DFT results

We ran r2SCAN+rVV10 on orthorhombic Li<sub>3</sub>Au<sub>2</sub>I<sub>5</sub> in C222<sub>1</sub> (gap: HSE06, wavelength: 589, thickness: 500) and found that its calculated Kane energy of the transition across the least direct gap is 0.00 eV.
We ran r²SCAN on orthorhombic NaHfF<sub>5</sub> in Cmcm (gap: HSE06, wavelength: 589, thickness: 500) and found that its calculated Kane energy of the transition across the least direct gap is 0.09 eV.
When ScTeCl in Pmmn is calculated with r2SCAN+D4, the calculated Kane energy of the transition across the least direct gap is 0.00 eV.
When tetragonal Ca<sub>2</sub>RhH<sub>5</sub> in I4mm is calculated with r²SCAN, the calculated Kane energy of the transition across the least direct gap is 0.75 eV and the calculated height of the onset of absorption above the band gap is 0.01 eV.
When rhombohedral LiBiSe<sub>2</sub> in R-3m (gap: HSE06, wavelength: 589, thickness: 500) is calculated with r²SCAN, the calculated Kane energy of the transition across the least direct gap is 0.85 eV.
When tetragonal CaTiN<sub>2</sub> in P4/nmm is calculated with r2SCAN+rVV10, the calculated Kane energy of the transition across the least direct gap is 2.58 eV.
We ran r2SCAN+rVV10 on BaSi2Se5 in Fd-3m and found that its calculated Kane energy of the transition across the least direct gap is 0.00 eV.
We ran r2SCAN+rVV10 on beta-Si3N4 in P63/m and found that its calculated Kane energy of the transition across the least direct gap is 0.11 eV.